Computed values

orthorhombic vanadia [Pmmn], Y_V defect, 1 of 8 replaced
functional: optB88-vdW
net spin magnetisation per cell: 0.000 μ_B
maximum spin magnetic moment on a single atom: 0.174 μ_B

Mo₂Zn₃O₉ [P2₁/m], H_O defect (site 7 of 7), 1 of 18 replaced
functional: LDA
net spin magnetisation per cell: 1 μ_B
maximum spin magnetic moment on a single atom: 0.841 μ_B

lanthanum sesquiselenide [R3̄c], P_Se defect, dopant: P, 16.7%
functional: PBEsol+SOC
net spin magnetisation per cell: 0.995 μ_B
maximum spin magnetic moment on a single atom: 0.287 μ_B
maximum magnitude of the site-projected orbital moment: 0.002 μ_B

InAl5Sb6 [Pm], Ti substituting for Al (site 3 of 5), 1 in 10
functional: r2SCAN+rVV10
net spin magnetisation per cell: 1 μ_B
maximum spin magnetic moment on a single atom: 0.952 μ_B